According to HSEsol, HfZrSi2O8 (space group I-4) has a calculated lowest direct band-gap energy E_dir of 6.234 eV.